DFT results

[r2SCAN] KMgBO3 in P2_13, No. 198: bulk modulus B_0 = 62 GPa
[r2SCAN] Pd8Pt2Sn in C2/m, No. 12: bulk modulus B_0 = 195 GPa
[r2SCAN+rVV10] Rb2HgTe in Fm-3m, No. 225: bulk modulus B_0 = 17 GPa
[r2SCAN] Y3CSb in Cmcm: bulk modulus B_0 = 80 GPa
[r2SCAN] Sc5TiAs6 in C2/m, No. 12: bulk modulus B_0 = 97 GPa
[r2SCAN+rVV10] BiSe2 in C2/m, No. 12: bulk modulus B_0 = 21 GPa
[r2SCAN] VCoP in Pnma: bulk modulus B_0 = 214 GPa
[r2SCAN] Fe2Pt3Cu in P4/mmm: bulk modulus B_0 = 214 GPa
[r2SCAN] Zr3Ni in P4/mmm, No. 123: bulk modulus B_0 = 114 GPa
[r2SCAN+rVV10] Ba3As4O in P21/c: bulk modulus B_0 = 34 GPa
[r2SCAN+rVV10] Tl5Te2Br in I4/mcm: bulk modulus B_0 = 26 GPa
[r2SCAN] Ru2GeSb in Pmc2_1, No. 26: bulk modulus B_0 = 163 GPa
[r2SCAN] MnTi4Se8 in C2/m: bulk modulus B_0 = 46 GPa
[r2SCAN+U] GdFeO3-type BiMnO3: bulk modulus B_0 = 150 GPa
[r2SCAN] CaPt2Zn in R-3m, No. 166: bulk modulus B_0 = 133 GPa
[r2SCAN] CaRh6Ge4 in P-6m2, No. 187: bulk modulus B_0 = 184 GPa
[r2SCAN] GdB12 in Fm-3m: bulk modulus B_0 = 221 GPa
[r2SCAN] MgHfIr4Zn2 in P4/mmm, No. 123: bulk modulus B_0 = 210 GPa
[r2SCAN+rVV10] C4H16Fe3N4Se4 in C2/c, No. 15: bulk modulus B_0 = 22 GPa
[r2SCAN+rVV10] BaScMgBi2 in I-4m2, No. 119: bulk modulus B_0 = 38 GPa
[r2SCAN] AgBiOSe in P4/nmm: bulk modulus B_0 = 80 GPa
[r2SCAN+rVV10] AgSbSe in Pnma, No. 62: bulk modulus B_0 = 46 GPa
[r2SCAN+rVV10] Ba2MnHfSe5 in Cmc21: bulk modulus B_0 = 43 GPa
[r2SCAN+U] Y2MgCrO6 in P-1, No. 2: bulk modulus B_0 = 165 GPa
[r2SCAN] HfZr6Al in P4/mmm, No. 123: bulk modulus B_0 = 95 GPa
[r2SCAN] CuPd3F9 in Cc, No. 9: bulk modulus B_0 = 29 GPa
[r2SCAN+rVV10] C20H22N2O10 in P-1, No. 2: bulk modulus B_0 = 18 GPa
[r2SCAN+rVV10] SrSn3S4 in Pm: bulk modulus B_0 = 42 GPa
[r2SCAN] Mg2Zr3NiIr2Al in Amm2, No. 38: bulk modulus B_0 = 130 GPa
[r2SCAN] Sr3Ni4Ir2 in C2/m, No. 12: bulk modulus B_0 = 76 GPa
[r2SCAN] La3BiSn4O14 in R-3m, No. 166: bulk modulus B_0 = 173 GPa
[r2SCAN+rVV10] Cu(C4H4N2)(SCN) in P2_1, No. 4: bulk modulus B_0 = 20 GPa